Simulation summary

Q: What does rev-vdW-DF2 give for Al(CH3CH(CH2)CH3)Cl adsorbed on Al/Cu-terminated θ-CuAl2(101)?
A: The d_min(Al–Cu), adsorbate Al to surface Cu is 2.38 angstrom, the d_min(Al_ads-Al_surf) is 2.78 angstrom, the d_min(Cl–Al), adsorbate Cl to surface Al is 2.78 angstrom, the length of the Al–C bond in the adsorbed state is 1.97 angstrom, the max. C-C bond length (adsorbate) is 1.54 angstrom and the length of the Al–Cl bond in the adsorbed state is 2.23 angstrom.